Simulation summary

With r2SCAN, we obtain for grain-boundary In in fcc Cu (Σ19 symmetric tilt, (331) plane, [1-10] axis) (solute on the Cu site 1.8 Å away from the interface plane, boundary area of 1.11 nm² per solute atom) (remark: this method missed its lab check) an energy of the segregated solute minus that of the solute on a substitutional site in bulk Cu of -0.19 eV.

With HSE06, we obtain for the Ca–F complex (CaLa–FO) in rhombohedral LAO in #167 (most stable configuration of each charge state) (remark: rough, as the host's stress is far from linear; the supercell may bias an open shell's anisotropy; depends on the cell's size; not checked against measurements) an algebraically smallest eigenvalue of P_ij, the elastic dipole tensor, in the +1 charge state with E_F at the valence-band edge (positive if the crystal expands) of -14.7 eV, an intermediate principal double-force moment of the defect (elastic dipole, positive = expansive), charge +1, Fermi level at the top of the valence band of -3.8 eV and a largest principal value of the elastic dipole tensor in charge state +1 with the Fermi level at the VBM (positive for lattice expansion) of 16.3 eV.

Calculations on an In atom (neighbours O at 2.16, 2.20, 2.21, 2.21, 2.24 and 2.34 Å; nearest metal Ga at 3.05 Å; 6.21 Å from the defect) at an O vacancy holding one H (charge 0; as H on metal; the missing O was bonded to 1 In and 2 Ga; nearest metals In at 2.1 Å, Ga at 2.1 Å, Ga at 2.2 Å, Ga at 3.1 Å and In at 3.4 Å) in amorphous In-Ga-O with In:Ga = 1:1 with HSE06 on r2SCAN geometries (remark: a learned potential made the glass; this form is never the stable one in HSE06) yield a s-projected atomic spin population (PAW sphere) of 0.004 electrons, a l = 1 projected spin population in the atom's PAW augmentation sphere of 0.002 electrons and a d-orbital spin population in the atom's PAW sphere of 0.001 electrons.

With PBEsol on r2SCAN geometries, we obtain for Au on C's site in Ta2C in P-3m1 (rich limits set by the pure elements or spontaneous vacancies, ignoring other compounds) (remark: not checked against measurements) a solution energy of Au under Ta-rich conditions, relative to bulk Au of 5.94 eV and a solution energy of Au under C-rich conditions, relative to bulk Au of 7.94 eV.